Simulation summary

hexagonal AsCHfNb [#186]
functional: r²SCAN
Hf-site V_zz: 3.67 ×10²¹ V/m²
EFG asymmetry (Hf): 0.00
absolute value of the nuclear quadrupole coupling constant of hafnium: 299 MHz
highest Hf NQR frequency: 64.1 MHz
Nb-site V_zz: -2.21 ×10²¹ V/m²
EFG asymmetry (Nb): 0.00

monoclinic Cl₆Ga₂NaSc [#14]
functional: r2SCAN+rVV10
absolute value of the nuclear quadrupole coupling constant of scandium: 2.33 MHz
highest Sc NQR frequency: 0.476 MHz
Ga-site V_zz: 1.06 ×10²¹ V/m²
EFG asymmetry (Ga): 0.44
absolute value of the nuclear quadrupole coupling constant of gallium: 4.40 MHz
highest Ga NQR frequency: 2.27 MHz

tetragonal Pt₅WZn₄ [#123]
functional: r²SCAN
N_5d(E_F) of W in states/(eV·W atom): 0.78
N_5d(E_F) of Pt in states/(eV·Pt atom): 0.19
N_3d(E_F) of Zn in states/(eV·Zn atom): 0.008

orthorhombic Ca₂H₂SnSr [#63], 119Sn Mössbauer spectroscopy
functional: r²SCAN
Sn Mössbauer isomer shift with respect to CaSnO₃ or SnO₂: 1.77 mm/s
ΔE_Q(Sn): 0.69 mm/s
Sn-site V_zz: -8.03 ×10²¹ V/m²
EFG asymmetry (Sn): 0.43

CaPd4ZnGa2 [R-3m]
functional: r²SCAN
Ga 4p orbital occupancy per atom: 2.4
gallium 4p band centre (filled states only, Fermi level at zero): -3.17 eV

Gd5Ir2 [C2/c]
functional: r²SCAN
absolute local spin moment on Gd including SOC: 7.14 μB
absolute local spin moment on Ir including SOC: 0.16 μB

Ti3W2MoB4 [Amm2]
functional: r²SCAN
unscreened intraband plasma energy: 3.92 eV
lowest unscreened intraband plasma energy over electric-field directions: 3.07 eV
lowest plasmon excitation energy: 23.09 eV
solar absorptance α_s (opaque): 44 %
fraction of daylight transmitted by a 10-nm-thick film: 18 %
spectral width of the hyperbolic regime: 0.00 eV

Zr6Rh5Zn [Immm]
functional: r²SCAN
Zr 4d orbital occupancy per atom: 3.0
zirconium 4d band centre (filled states only, Fermi level at zero): -2.64 eV
Rh 4d orbital occupancy per atom: 8.3
rhodium 4d band centre (filled states only, Fermi level at zero): -3.12 eV
Zn 3d orbital occupancy per atom: 9.9
zinc 3d band centre (filled states only, Fermi level at zero): -7.46 eV

SnSbO2Br [Cmcm]
functional: r²SCAN
Sn-site V_zz: -4.90 ×10²¹ V/m²
EFG asymmetry (Sn): 0.07
Sb-site V_zz: -24.1 ×10²¹ V/m²
EFG asymmetry (Sb): 0.14
absolute value of the nuclear quadrupole coupling constant of antimony: 317 MHz
highest Sb NQR frequency: 94.7 MHz

monoclinic AsCrO₆Tl [#5]
functional: r²SCAN
J_s: 0.23 T

tetragonal Na₂S₄SbTl [#114]
functional: HSE06
calculated minimum vertical gap between the valence and conduction bands: 2.93 eV
calculated E_g (with SOC): 2.63 eV
calculated spin-orbit-corrected direct band-gap energy: 2.84 eV

rhombohedral AgRh₂Sn₄ [#166]
functional: r²SCAN
spectral width of the hyperbolic regime: 0.00 eV
average interband dielectric loss factor ε″ over the 800–2500 nm band: 31

tetragonal CaGa₂NiRh [#119]
functional: r²SCAN
elastic stiffness constant C11: 136 GPa
elastic stiffness constant C12: 72.8 GPa
elastic stiffness constant C13: 73.5 GPa
elastic stiffness constant C33: 137 GPa
elastic stiffness constant C44: 44.3 GPa
elastic stiffness constant C66: 62.3 GPa

rhombohedral S₂Sn [#166]
functional: r2SCAN+rVV10 shifted to the HSE06 gap
refractive index perpendicular to the c axis at 589 nm: 2.87
real part of the refractive index for E ∥ c at 589 nm: 2.77
experiment: S2Sn (P-3m1): refractive index 2.85 (in the basal plane), refractive index 2.16 (along c)

tetragonal AlPt₂Si [#99]
functional: r²SCAN
resistivity–mean free path product along the worst axis: 15.4 ×10⁻¹⁶ Ω m²

monoclinic Ce₃LaN₆Pr₂ [#12]
functional: r²SCAN
nearest-neighbour Ce–N distance: 2.50 Å
nearest-neighbour Pr–N distance: 2.62 Å
nearest-neighbour La–N distance: 2.64 Å

cubic InNiRhSc [#216]
functional: r²SCAN
average volume of scandium atoms by Bader partitioning: 10.1 Å3
average volume of nickel atoms by Bader partitioning: 15.6 Å3
average volume of rhodium atoms by Bader partitioning: 20.7 Å3
average volume of indium atoms by Bader partitioning: 17.1 Å3

hexagonal AmCl₃ [#176]
functional: r²SCAN
americium site moment: 5.84 μB

MAB phase AlB₂Mn₂
functional: r²SCAN
remark: metallic, and in good metals electrons carry most of the heat
K/μ: 0.98
longitudinal sound velocity v_L: 7.68 km/s
sound velocity v_T (shear mode): 5.05 km/s
mean sound speed: 5.53 km/s
Debye temperature (Θ_D): 774 K
lower limit of lattice thermal conductivity: 2.2 W/mK

CaY2Zn4Si4 [Immm]
functional: r²SCAN
nearest-neighbour Zn–Si distance: 2.34 Å
nearest-neighbour Ca–Zn distance: 3.08 Å
nearest-neighbour Y–Si distance: 3.10 Å

Sc6SiP2Se3 [C2/m]
functional: r²SCAN
elastic stiffness constant C44: 82.5 GPa
elastic stiffness constant C55: 55.3 GPa
elastic stiffness constant C66: 51.0 GPa
elastic stiffness constant C15: 15.1 GPa
elastic stiffness constant C25: -7.5 GPa
elastic stiffness constant C35: -5.8 GPa

orthorhombic NiPd₁₄Sb [#38]
functional: r²SCAN
formation energy per atom: -0.09 eV per atom

triclinic Cl₆HPuRb₂ [#2]
functional: r2SCAN+rVV10
absolute local spin moment on Pu including SOC: 4.53 μB
net μ_spin (SOC): 4.85 μB per formula unit

RbAuPo2 [P4/mbm]
functional: r2SCAN+rVV10
Fermi-level density of states g(E_F) in the presence of SOC: 0.17 per eV per atom